DFT results

HSE06 on r2SCAN geometries gives a Ga atom (bonded to 5 O at 1.86 to 2.10 Å) in amorphous Ga-Zn-O with Ga:Zn = 5:1 (quenched structure 2, no defects) (remark: such values missed their lab check; a learned potential made the glass) a C_Q (e²qQ/h) of ⁷¹Ga of -16.6 MHz.
HSE06 gives the point defect Mn(i) in beta-Si3N4 (remark: a lower state may be missing; this method missed its lab check on levels) a ZPL energy for electron capture by the +2 charge state of 2.97 eV, a Franck-Condon shift d_FC for capture of an electron by a center of charge +2 of 0.56 eV, a mean phonon energy ħω for electron capture at q = +2 of 90 meV, a lower-bound Huang-Rhys factor for capture of an electron by the defect with charge +2 of 6.3, a classical barrier height E_b for radiationless electron capture at defect charge +2 of 2.57 eV and a PL peak position for radiative electron capture by the +2 charge state of 2.40 eV.
binary-encounter-Bethe (BEB) theory on Hartree-Fock orbitals with an ωB97M-V threshold gives gaseous SiF(NMe2)2 (name: bis(dimethylamido)fluorosilicon) (remark: not checked against measurements) a Maxwellian-averaged ionization rate coefficient at an electron temperature of 2 eV of 6.2e-16 m³/s, a Maxwellian-averaged ionization rate coefficient at an electron temperature of 3 eV of 3.9e-15 m³/s, a Maxwellian-averaged ionization rate coefficient at an electron temperature of 5 eV of 2.3e-14 m³/s and a Maxwellian-averaged ionization rate coefficient at an electron temperature of 10 eV of 1.2e-13 m³/s.
rev-vdW-DF2 predicts that CH3C(O)CCHC(CCH)CH(C)CH2 adsorbed on Ru(10-15) has a shortest C–Ru bond length between adsorbate and surface of 1.95 angstrom, a shortest H–Ru bond length between adsorbate and surface of 1.98 angstrom, a shortest O–Ru bond length between adsorbate and surface of 1.99 angstrom, a largest C-C bond length inside the adsorbate of 1.53 angstrom, a C–H bond length in the adsorbate of 1.16 angstrom and a C–O bond length in the adsorbate of 1.34 angstrom.
a collision-limit estimate on ωB97M(2)//PBE0-D3(BJ) predicts that the gas-phase reaction InCl2(StBu) → InCl2 + StBu (remark: not checked against measurements) has a log10 k_∞ (s⁻¹), upper bound, 200 °C of -12.2, a log10 k_∞ (s⁻¹), upper bound, 300 °C of -6.6 and a log10 k_∞ (s⁻¹), upper bound, 400 °C of -2.7.
r2SCAN-D4//ωB97X-D3(BJ) predicts that the gas-phase dissociative ionization e⁻ + HfF4(thf) → HfF3(thf)⁺ + F + 2 e⁻ (thf: tetrahydrofuran) (remark: not checked against measurements) has a thermodynamic threshold (T = 0 K) of 12.34 eV.
rev-vdW-DF2 predicts that Mo(321) slab with adsorbed atomic B (remark: this method missed its lab check) has a ΔE_form (ref. BH3(g) and H2(g)) of -1.34 eV.
r2SCAN with semicore states gives an In atom (bonded to 5 O at 2.07 to 2.29 Å) (the higher in coupling of 2 such) in amorphous In-Ga-O with In:Ga = 3:1 (quenched structure 2, no defects) (remark: such values missed their lab check, which had only other elements; a learned potential made the glass) a QCC C_Q for In-115 of 243 MHz.
r2SCAN-D4//ωB97X-D3(BJ) gives the gas-phase dissociative ionization e⁻ + 1-C6H12 → CH3CH2CHCH2CHCH2 + H⁺ + 2 e⁻ (parent molecule: 1-hexene) a thermodynamic threshold (T = 0 K) of 17.57 eV.
r2SCAN+rVV10 predicts that cation-deficient wurtzite Al0.75Sc0.25N with 4.17% of cation sites vacant to compensate Hf on 12.5% of cation sites (fully relaxed, single Al28Sc12Hf6N48 SQS) has a mean Z*_⊥(Al), perpendicular to c of 2.68 e, a mean c-axis Born effective charge of Al of 2.83 e, a mean Z*_⊥(Hf), perpendicular to c of 3.69 e, a mean c-axis Born effective charge of Hf of 4.45 e, a mean Z*_⊥(Sc), perpendicular to c of 3.05 e and a mean c-axis Born effective charge of Sc of 3.40 e.
r2SCAN+rVV10 predicts that Nb single atom on freestanding graphene with a V_6 hole (one C6 ring removed) edged by 6 substitutional O atoms (adatom at its adsorption site, supercell with 66 sheet atoms) has a work function on the side with the atom of 3.26 eV.
LAK with a full core hole on r2SCAN geometries gives an O atom (neighbours Ga at 1.92 Å (which has 5 O), Zn at 1.98 Å (5 O), Zn at 2.02 Å (4 O), In at 2.24 Å (6 O)) in non-crystalline InGaZnO4 (defect-free, quenched sample 7, rearranged to a lower-energy structure, broadened by 1 eV, energy axis aligned to the experimental ZnO peak) (remark: not checked against measurements; a learned potential made the glass) an oxygen K-edge photoabsorption cross section at peak 1 of 3 of 1.25 Mb, an O K-edge absorption cross section at the 2nd of 3 peaks of 0.53 Mb and a σ_peak (O K-edge XAS, peak 3 of 3) of 0.72 Mb.